compound; symmetry; system; theory; remark; top optical phonon [cm⁻¹]
XeC2O4F2; No. 12; external pressure of 1.5 GPa; r2SCAN+D3(BJ); without LO-TO splitting; 2383
BaAl4; No. 139; -; PET-OMAD-S (machine-learned potential); without LO-TO splitting; 324
HfRuGa2; No. 63; -; DFT (PBEsol); without LO-TO splitting; 259
C2H6N10S2; No. 2; -; MACE-MPA-0+D3(BJ) (machine-learned potential); without LO-TO splitting; 2854
BeCd5S6; P3m1; -; SevenNet-l3i5 (machine-learned potential); without LO-TO splitting; 574
Ti2Ru4Ni2B; No. 139; -; r2SCAN meta-GGA; without LO-TO splitting; 693
Sc4SiSe3; No. 65; -; PET-OMat-S (machine-learned potential); without LO-TO splitting; 352
PtAu15; No. 187; -; SevenNet-l3i5 (machine-learned potential); without LO-TO splitting; 128